{"compound": "MnP-type PtGe", "space_group": "Pnma, no. 62", "system": "(1 0 0) face, 8.7 Å thick", "method": "rSCAN", "remark": "doubtful: it includes the strain energy of another functional's geometry", "surface energy [J/m2]": 1.4}
{"compound": "Co2Sb", "space_group": "P4/nmm", "system": "(100) surface, 7.4 Å film", "method": "LDA", "remark": "doubtful: it includes the strain energy of another functional's geometry", "surface energy [J/m2]": 1.9}
{"compound": "Zr2NbN3", "space_group": "P-3m1", "system": "(10-10) surface, 11.0 Å film", "method": "PBEsol", "surface energy [J/m2]": 2.7}
{"compound": "NaBi", "space_group": "P4/mmm", "system": "(110) surface, 9.6 Å film", "method": "PBEsol", "surface energy [J/m2]": 0.3}